Within DFT (r2SCAN), Li2Mn2GaTe5 (P1) is found to have a calculated band-gap energy of 0.0 eV.
Within DFT (r2SCAN), YNbO4 (I41/amd) is found to have a mass density of 4.67 g cm⁻³, an energy relative to competing phases of 121 meV/atom and a cohesive energy of 6.99 eV atom⁻¹. When YNbO4 (β-fergusonite, C2/c) is measured, the density is 5.57 g/cm³ (calculated from cell).
Within DFT (r2SCAN), Re6RhB (P-6m2) is found to have a total magnetic moment per atom of 0.0 Bohr magnetons per atom.
Within r²SCAN+rVV10, Rb3TlI4 (R-3m) is found to have a ΔHf of -1.5 eV atom⁻¹.